DFT results

| crystal | symmetry | case | method | result |
|---|---|---|---|---|
| Au2Pd3Ca | P6/mmm | Pt at the Pd position, 16.7% Pt doping | r2SCAN | lattice constant a 5.393 Å; lattice constant c 4.515 Å; mean distance from the doped site to its 8 nearest neighbours 2.722 Å; change in volume per atom 0.076 % |
| Al3IrLa | I4mm | Gd at the La position, sublattice concentration 1/5 | PBEsol | lattice constant a 4.255 Å; lattice constant c 10.83 Å; mean distance from the doped site to its 16 nearest neighbours 3.338 Å; change in volume per atom -1.015 % |
| NiPt5Fe4 | P4/mmm | Zn at the Fe position (site 2 of 2), 12.5% Zn doping | PBEsol | lattice constant a 2.703 Å; lattice constant c 18.31 Å; mean distance from the doped site to its 12 nearest neighbours 2.675 Å; change in volume per atom 0.594 % |
| M-TaYO4 | C2/c | Pd at the Y position, sublattice concentration 1/4 | HSE06 | lattice constant a 6.881 Å; lattice constant b 11.02 Å; lattice constant c 5.000 Å; mean distance from the doped site to its 8 nearest neighbours 2.409 Å; change in volume per atom -0.892 % |
| NiB | Cmcm | O substituting for B, 1 in 12 | r2SCAN | lattice constant a 3.049 Å; lattice constant b 7.370 Å; lattice constant c 2.879 Å; mean distance from the doped site to its 2 nearest neighbours 1.524 Å; change in volume per atom 2.412 % |
| TlSe-type InGaTe2 | I4/mcm | Cd substituting for Ga, 1 in 8 | r2SCAN | lattice constant a 8.396 Å; lattice constant c 6.914 Å; mean distance from the doped site to its 4 nearest neighbours 2.840 Å; change in volume per atom -1.606 % |
| WGeSi | Fmm2 | As at the Si position (site 2 of 3), sublattice concentration 1/12 | r2SCAN | lattice constant a 4.630 Å; lattice constant b 4.630 Å; lattice constant c 24.07 Å; mean distance from the doped site to its 10 nearest neighbours 2.702 Å; change in volume per atom 0.677 % |
| ordered In0.5Al0.5S | Ima2 | Zn at the Al position, sublattice concentration 1/8 | r2SCAN | lattice constant a 6.881 Å; lattice constant b 9.042 Å; lattice constant c 6.091 Å; mean distance from the doped site to its 4 nearest neighbours 2.324 Å; change in volume per atom -1.138 % |